First-principles data

According to HSE06+D3(BJ), a neutral Sn-site vacancy (site 2 of 3) in trigonal ZrSn$_{3}$S$_{7}$Se (P3m1) (simulation box of 36 atoms) has a calculated highest occupied to lowest unoccupied eigenvalue gap of 0.548 eV.
According to HSE06, Mn substituting for Si in Mg2SiO4 (Fd-3m) (1 in 8) has a calculated highest occupied to lowest unoccupied eigenvalue gap of 2.333 eV, a total spin moment per cell of 3 μB and a maximum site-projected spin moment of 2.785 μB.
At the LDA level, a Sn substitutional on Sb (next to 2 Al, 1 Ga and 1 In) in monoclinic InGaAlSb$_{3}$ (Pm) (1 out of 12) shows a calculated highest occupied to lowest unoccupied eigenvalue gap of 0.000 eV.
At the vdW-DF3-opt2 level, a neutral Ta-on-P antisite defect (site 2 of 2) in monoclinic TaNbP$_{2}$ (Pc) (simulation box of 32 atoms) shows a calculated highest occupied to lowest unoccupied eigenvalue gap of 0.000 eV.
At the HSE06@PBE level, MoPO5 (P4/n, #85) shows a calculated highest occupied to lowest unoccupied eigenvalue gap of 2.377 eV and a maximum site-projected spin moment of 0.821 μB.
At the LDA level, a Zn substitutional on Al (site 2 of 2) in monoclinic In$_{3}$GaAl$_{2}$As$_{6}$ (Pm) (1 out of 4) shows a calculated highest occupied to lowest unoccupied eigenvalue gap of 0.000 eV.
At the PBEsol level, a S substitutional on As (site 2 of 6) in monoclinic In$_{6}$GaPAs$_{6}$ (Cm) (1 out of 18) shows a calculated highest occupied to lowest unoccupied eigenvalue gap of 0.000 eV.
At the r2SCAN+rVV10 level, a neutral Ga vacancy (next to 3 As and 1 Sb) in Ga4PAs2Sb (Pm) (32-atom cell) shows a calculated highest occupied to lowest unoccupied eigenvalue gap of 0.000 eV.